r2SCAN gives Sr2HfRuO6 [I4/m] a calculated density of 7.10 g/cc.